DFT results

Within rev-vdW-DF2, SiH3(NMe2) adsorbed on bare TiC(100) (coverage 0.82 per nm², intact) (remark: at best metastable, as a reacted form is lower in r2SCAN+rVV10) is found to have a shortest bond from adsorbate Si to surface C of 1.86 Å.